Computed values

Ru (0001), bare, trihydrido(trimethylamine)aluminium adsorbed on a full inhibitor layer of aniline (bound by aniline → C6H6N* + ½ H2; 1.9 per nm²), supercell area of 1.57 nm²
functional: r²SCAN+rVV10
minimum interatomic distance between Al of the adsorbed molecule and Ru of the substrate surface: 2.40 Å
z-position of the precursor Al relative to the top heavy atom of the undisturbed layer: -0.3 Å
net charge of the adsorbed molecule by Bader charge analysis: 0.71 e